Calculated properties

gas-phase reaction MoO2Br2 + HOSiH2OSiH2OH → MoO2(OSiH2OSiH2OH)Br + HBr, second reactant: a molecular model of a pair of neighbouring silanols; surface modeled: silica
functional: ωB97X-D3(BJ)
newly formed H–Br bond distance in product 2: 1.42 Å
Mayer bond order of the new H-Br bond in the second product: 0.99

a shorted capacitor of wurtzite Al0.75Sc0.25N (0001) between Hf(0001) electrodes, 8 cation planes thick, ordered alloy with zigzag chains of the rarer cation, hcp Hf strained to fit the film, single domain, planes counted from the interface that the polarization points away from
functional: r²SCAN+rVV10
remark: not checked against measurements; an interface reacted
cation ⟨q_Bader⟩ in cation layer 7: 2.26 e
cation ⟨q_Bader⟩ in cation layer 8: 1.55 e